First-principles data

| Compound | Symmetry | Case | Theory | Remark | Result |
|---|---|---|---|---|---|
| TiS3 | P21/m | Lu substituting for Ti, 1 in 8 | SevenNet-l3i5+D3(BJ) (machine-learned potential) | - | substitutional energy -0.72 eV |
| Ga₆Al₂As₇Sb | Cm | - | DFT-r2SCAN | - | formation energy -0.44 eV per atom |
| HfTe₄ | C2/c | - | DFT-r2SCAN | - | density of states N(E) averaged over approximately E_F ± 0.4 eV 0.196 states/eV per atom |
| WRu₃Si₂ (101) | P4/mmm | 11.0 Å thick film | DFT-HSE06 | doubtful: it includes the strain energy of another functional's geometry | surface energy γ 2.97 J/m2 |
| LaMnTiGe₂ (100) | I4̄m2 | 4.1 Å thick film | DFT-r2SCAN | doubtful | density of states N(E) averaged over approximately E_F ± 0.2 eV 0.679 states/eV per atom; spin polarisation near the Fermi level -52.84 %; highest spin moment of any atom 3.234 Bohr magnetons |
| SrMgPdZn | R3m | Ca substituting for Sr, 1 in 13 | DFT-r2SCAN | - | length of lattice vector a 4.569 angstrom; unit-cell edge length c 16.15 angstrom; mean distance between the dopant and its 14 nearest neighbours 3.503 angstrom; per-atom volume change ΔV/V_0 -0.635 % |
| TiMoS2Se2 | P3m1 | - | PBEsol+DMFT | - | largest long-lived d-shell local moment in the paramagnetic state 0.078 Bohr magnetons; max. d-shell μ_inst 1.760 Bohr magnetons |
| RbNa₂TaSe₄ (100) | I4̄2m | 7.5 Å thick film | r2SCAN+D3(BJ) | - | conduction band minimum below the vacuum level 3.54 eV |
| Ca₆Pt₅Ag | Cmmm | - | DFT-PBEsol | without LO-TO splitting | highest-frequency Γ mode without LO–TO splitting 264 1/cm |
| B2 CoSi | - | Mg_Co center, 1/16 substitution | DFT-PBEsol | - | density of states N(E) averaged over approximately E_F ± 0.4 eV 0.711 states/eV per atom; spin polarisation near the Fermi level -24.01 %; net spin magnetic moment per cell 5.301 Bohr magnetons; highest spin moment of any atom 0.510 Bohr magnetons |
| LaY2In6 | P6/mmm | neutral Y interstitial, 27-atom cell | DFT-PBEsol | - | density of states N(E) averaged over approximately E_F ± 0.4 eV 0.550 states/eV per atom |
| Ba2ZnBi2 | Ibam | - | DFT-HSE06 | - | calculated electronic band gap 0.57 eV |